gas-phase electron-impact dissociative ionization CF3I + e⁻ → I⁺ + CF3 + 2e⁻; CCSD(T)//ωB97X-D3(BJ); thermochemical onset at 0 K 12.50 eV
amorphous Ga2O3, H atom (of a hydroxyl; nearest O at 1.019 and 1.59 Å; its O has Ga at 1.83 Å (which has 4 O), Ga at 1.93 Å (5 O)) at interstitial H (charge -1; as a hydroxyl; nearest metals Ga at 2.2 Å, Ga at 2.7 Å, Ga at 3.0 Å, Ga at 3.2 Å and Ga at 3.3 Å); DFT-r2SCAN (remark: such values missed their lab check, which had only other elements; a learned potential made the glass; metals trap two of the electrons, and in HSE06 such forms are almost never as stable as charge +1; includes a lasting rearrangement of the glass); quadrupolar coupling C_Q(²H) 0.165 MHz; quadrupolar asymmetry parameter η_Q 0.11
Y-doped wurtzite AlN with Y on 16.7% of cation sites, (0001) film at +1% biaxial strain, one quasi-random Al40Y8N48 cell, single domain; DFT-r2SCAN (remark: not checked against measurements); stiffness tensor element c11 305 GPa; stiffness tensor element c12 127 GPa; stiffness tensor element c13 113 GPa; stiffness tensor element c33 274 GPa; stiffness tensor element c44 102 GPa
amorphous multicomponent oxide with In, Ga and Zn cations in a mole ratio of 1:1:2, In atom (with a share of the trapped electrons; neighbours O at 2.14, 2.14 and 2.29 Å; nearest metal Zn at 2.63 Å; 3.89 Å from the defect) at interstitial H (charge -1; as a hydroxyl; nearest metals Zn at 2.3 Å, Zn at 2.4 Å, In at 2.5 Å, Zn at 2.8 Å and Zn at 3.1 Å); DFT-r2SCAN (remark: such values missed their lab check, which had only other elements; a learned potential made the glass; metals trap two of the electrons, and in HSE06 such forms are almost never as stable as charge +1); indium-115 quadrupolar coupling C_Q -282 MHz; quadrupolar asymmetry parameter η_Q 0.79
H adatom on clean Ru(0001), coverage 0.99 per nm²; RPBE; shortest H(adsorbate)-Ru(surface) bond length 1.90 Å
Si3Ge (P-4m2) with a substitutional Sn concentration of 3.8×10²⁰/cm³ (3.12% of Ge lattice sites), ordered alloy, periodic array of neutral dopants, at the undoped r2SCAN lattice, no spin-orbit coupling; DFT-r2SCAN (remark: not checked against measurements); energy of the conduction valley at 0.33 of the way from Γ to Z relative to the band edge (undoped host) 0.189 eV; change on doping in the energy of the conduction valley at 0.33 of the way from Γ to Z relative to the band edge 0.005 eV
CHCCHCHCHC adsorbate on Rh(211); optB88-vdW//rev-vdW-DF2 (remark: the same calculation in rev-vdW-DF2 missed its lab check); formation energy referenced to gas-phase CH4 and H2 5.13 eV
normal As–As bond in the vicinity of the In0.5Ga0.5As(001)/Al2O3 interface (In0.5Ga0.5As with As termination), 1.2 Å into the In0.5Ga0.5As from interface 1, the upper As-terminated (001) face of In0.5Ga0.5As against Al2O3, total charge 0, reaction: among the atoms of As-As + H2, a step that breaks As-As and H-H and forms As-H and As-H; HISS (remark: one path at one site in one model; a more direct path may be much lower; not checked against measurements); E_TS relative to neutral site + H2(g) 1.32 eV
zinc-blende GaAs (F-43m), Sc on Ga's site, neutral, 1e20 defects/cm³; HSE06 (partly with r2SCAN force constants) + T-matrix and Boltzmann transport (remark: the same calculation in r2SCAN missed its lab check; from a small supercell, whose images affect the defect strongly); lattice thermal conductivity at 300 K with defect scattering from the mass difference only 43.6 W/(m·K); LTC at 300 K with the defect modelled solely by changes in interatomic force constants 27.4 W/(m·K)
Ge-doped InP (F-43m, 3.1×10²⁰ cm⁻³, 1.56% of P sites substituted), periodic array of neutral dopants, at the undoped r2SCAN+rVV10 lattice, no spin-orbit coupling; TASK on r2SCAN geometries (remark: not checked against measurements; its carriers are neither clearly free nor bound; the valence band edge is ill-defined); calculated mean in-gap impurity-band position ⟨E_IB⟩ − E_VBM 0.05 eV; calculated minimum energy E_min of the impurity-derived gap states (vs. VBM) 0.00 eV; calculated in-gap impurity band maximum above the valence band edge 0.14 eV; fractional occupation of the impurity band in the band gap 72 %; weight of the in-gap impurity states on the Ge site 13 %; in-gap IB weight on the NN atoms of Ge 12 %
amorphous InGaZnO4, Zn atom (bonded to 5 O; to 4 O without the defect; 3.25 Å from the defect) at an O vacancy holding one H (charge -1; as H on metal; the missing O was bonded to 1 In and 2 Ga; nearest metals Ga at 1.5 Å, Zn at 1.6 Å, Zn at 2.3 Å, Ga at 2.5 Å and Ga at 3.0 Å); DFT-r2SCAN (remark: not checked against measurements; a learned potential made the glass; metals trap two of the electrons, and in HSE06 such forms are almost never as stable as charge +1; without the cell's charged background, about 0.2 eV higher per unit of positive charge; with the core hole its sign may differ); initial-state chemical shift of the Zn 1s binding energy from its mean in the defect-free film -0.22 eV; initial-state Zn 1s core-level binding energy shift relative to the same atom in the defect-free structure -0.27 eV
the reaction cyclo[C(CH2CH3)CH2CH2CHCH]* → EtCpH* + H* on Ir(111), EtCpH: 1-ethylcyclopentadiene; harmonic transition-state theory on RPBE//rev-vdW-DF2; log₁₀ of the forward rate constant k_f (s⁻¹) at 200 °C 9.2; log₁₀ of the forward rate constant k_f (s⁻¹) at 300 °C 9.8; log₁₀ of the forward rate constant k_f (s⁻¹) at 400 °C 10.3; log10(k_rev/s⁻¹) at 300 °C, per site at unit coverages 6.0
TaC (Fm-3m), Ge migration by the vacancy mechanism, on C's site, paired with a vacancy of C; PBEsol on r2SCAN geometries (remark: not checked against measurements); binding energy of the solute–vacancy pair (positive values mean binding) 0.04 eV
amorphous multicomponent oxide with In, Ga and Zn cations in a mole ratio of 4:2:3, In atom (bonded to 6 O; 2.65 Å from the defect) at an O vacancy (charge +2; the missing O was bonded to 2 In, 1 Ga and 1 Zn; nearest metals Zn at 2.0 Å, In at 2.2 Å, Ga at 2.3 Å, In at 2.6 Å and Zn at 3.1 Å); LAK on r2SCAN geometries (remark: such values missed their lab check, which had only other elements; a learned potential made the glass); indium-115 quadrupolar coupling C_Q 135 MHz
hydroxylated m-HfO2(-111) (2.3 terminal OH nm⁻², 2.3 bridging OH nm⁻²), reaction O-H* + ZrCl4 → O-ZrCl3* + HCl (first ligand exchange), 1.31 nm² cell; RPBE//r2SCAN+rVV10 (remark: not checked against measurements); energy of the separated products relative to the separated reactants -0.10 eV; reaction energy excluding product desorption (separated reactants to adsorbed products) -0.08 eV; product desorption energy -0.02 eV
Mn-containing symmetric tilt CSL boundary Σ13 (431)[-111] in fcc-Cu, 1.02 solute atoms per nm²; RPBE (remark: the same calculation in r2SCAN missed its lab check); min. E_seg, E(most stable segregation site) − E(most stable site in bulk Cu) -0.27 eV